We ran BEEF-vdW on the (10-10) surface of CaAgBi in P63mc (16.7 Å film) and found that its work function is 4.16 eV. When the (110) surface of Nb2MoCo in Fm-3m (8.8 Å film) is calculated with optPBE-vdW, the work function is 4.63 eV. When hafnium carbide (Hf3C2) in R-3m, No. 166 is calculated with r2SCAN, the energy of formation is -0.94 eV per atom. We ran LDA on S substituting for Se in Sr3SeTe2 in C2/m (1 in 5) (remark: doubtful: it includes the strain energy of another functional's geometry) and found that its substitution energy is -0.24 eV. We ran PBEsol on the point defect Sb_Ga in Ta2GaC MAX phase (1/8 substitution) and found that its density of states within about 0.4 eV of the Fermi level is 0.383 states/eV per atom. When the point defect W_Mo× (next to 4 S and 2 Te) in W2Mo2S5Te3 in Pm, No. 6 (24-atom simulation cell) is calculated with r2SCAN0, the calculated widest gap near the Fermi level is 1.858 eV and the calculated gap between filled and empty levels is 1.858 eV. We ran TASK on ordered InSe0.5S0.5 in Pmn2_1, No. 31 and found that its calculated band gap is 1.85 eV. When the (100) facet of rubidium cadmium tin telluride (Rb2CdSnTe4) in I-42m, No. 121 (d_slab = 13.1 Å) is calculated with HSE06, the surface energy is 0.15 J/m². When a neutral Li interstitial in TaNbO5 in Pm (28-atom cell, from the pure elements) is calculated with SevenNet-l3i5 (machine-learned potential), the defect formation energy is -1.88 eV. We ran r2SCAN on the point defect Zn_Ga in gallium orthoniobate in C2/m, No. 12 (Zn doping level: 16.7%) and found that its net spin moment of the cell is 1 μB and its largest spin moment on one atom is 0.248 μB. When Ti3TaC2As2 in P3m1, No. 156 is calculated with r2SCAN, the lattice constant a is 3.250 Å and the lattice constant c is 11.84 Å. We ran MS1 on the point defect Br_O in rocksalt burnt lime in Fm-3m, No. 225 (1/16 substitution) (remark: doubtful: the moment doesn't fit the electron count, so bands are partly filled on this k-mesh) and found that its net spin moment of the cell is 0.778 μB and its largest spin moment on one atom is 0.027 μB.